First-principles data

Cu2NpGe2 (I4/mmm) | DFT-r2SCAN | states at Fermi level with spin-orbit coupling: 0.28 per eV per atom